According to r2SCAN+rVV10, PdCoO2 (0001) [R-3m]/BaMg2Bi2 (0001) [P-3m1] has a shortest interfacial contact distance of 2.54 Å and an interface dipole barrier of 1.27 eV.